Computed values

CH2OH on the Al-terminated (100) surface of RuAl was studied in rev-vdW-DF2 (remark: this method missed its lab check), where its E_form (ref. CH4(g), H2O(g), H2(g)) equals 0.53 eV.
Within DD-PBE0, interstitial O in a non-crystalline In-Ga-Zn mixed oxide (In:Ga:Zn = 5:1:6 by moles of metal) (at a site where it rests at charge 0 as a peroxide ion, with O bonded to In at 2.20 Å, In at 2.28 Å, In at 2.55 Å, and O bonded to In at 2.23 Å, In at 2.28 Å, Zn at 2.40 Å, Fermi level at the conduction band minimum, against ½O2) (remark: a learned potential made the glass; not checked against measurements, and a related check on crystals missed; one site in one model) is found to have a formation energy in charge state 0 of 0.77 eV.
adsorbed MoO on tetragonal MoSi2(112) (Si termination, 12.1 O/nm² preadsorbed) (1.24 nm² cell) was studied in r2SCAN+rVV10//rev-vdW-DF2 (remark: the same calculation in rev-vdW-DF2 missed its lab check on clean surfaces; the surface itself rearranges; the layer rearranges into a higher form than its reference, and a lower one may exist; an adsorbed atom has sunk below the surface; the layer has a lower arrangement that the search missed; may include a further rebuilding of the surface), where its formation energy referenced to solid Mo and gas-phase H2O and H2 equals 0.30 eV and its shift in adsorption energy vs. the clean surface (positive if weaker) equals 1.04 eV.
Within optB88-vdW//rev-vdW-DF2, CH3CH2CH2CH2(ads) on Ru(0001) (remark: the same calculation in rev-vdW-DF2 missed its lab check) is found to have a reaction energy of formation from gaseous CH4 and gaseous H2 of 1.85 eV.
Within RPBE//rev-vdW-DF2, C2H5 adsorbed on Ru/Si-terminated CsCl-type RuSi(110) (remark: the same calculation in rev-vdW-DF2 missed its lab check) is found to have a reaction energy of formation from gaseous CH4 and gaseous H2 of 1.81 eV.
C2H5 on the Si-terminated (110) surface of Mo5Si3 was studied in rev-vdW-DF2 (remark: this method missed its lab check), where its reaction energy of formation from gaseous CH4 and gaseous H2 equals 0.73 eV.
MoO(PhEt) adsorbed on Mo(321) (PhEt: ethylbenzene) was studied in RPBE//rev-vdW-DF2 (remark: the same calculation in rev-vdW-DF2 missed its lab check), where its ΔEf [Mo(s), CH4(g), H2O(g), H2(g) reference] equals 6.65 eV.
C2H5 adsorbed on the N/Ti-terminated TiN(100) surface was studied in r2SCAN+rVV10//rev-vdW-DF2 (remark: the same calculation in rev-vdW-DF2 missed its lab check), where its reaction energy of formation from gaseous CH4 and gaseous H2 equals 1.19 eV.
interstitial F in a non-crystalline In-Ga-Zn mixed oxide (In:Ga:Zn = 1:4:1 by moles of metal) (at a site where it rests at charge -1 as a fluoride ion, with F bonded to Ga at 2.07 Å, Ga at 2.24 Å, In at 2.35 Å, Fermi level at the conduction band minimum, against ½F2) was studied in HISS (remark: a learned potential made the glass; not checked against measurements; one site in one model), where its formation energy in charge state -1 equals -3.52 eV.
Within r2SCAN+rVV10//rev-vdW-DF2, CH3C adsorbed on the Al/Ir-terminated IrAl(110) surface (remark: the same calculation in rev-vdW-DF2 missed its lab check) is found to have a reaction energy of formation from gaseous CH4 and gaseous H2 of 1.77 eV.
an interstitial N2 in amorphous InGaZnO_x (In:Ga:Zn = 2:1:1) (at a site beside a void where it rests at charge 0 as an N2 molecule, with N bonded to In at 2.43 Å, and N bonded to no metal, Fermi level at the conduction band minimum, against N2 gas) was studied in HISS (remark: a learned potential made the glass; not checked against measurements; without dispersion; one site in one model), where its formation energy in charge state 0 equals 1.92 eV.
an O vacancy near the interface of amorphous HfO2 on amorphous InGa3Zn2O8 (4.2 Å into the amorphous HfO2 from interface 2, at a site bonded to 3 Hf, Fermi level at the VBM of amorphous InGa3Zn2O8, against O2 molecules) was studied in r²SCAN (remark: one site in one model; not converged with the cell's size; a lower structure may be missing; not checked against measurements), where its defect formation energy in charge state +2 equals 0.46 eV.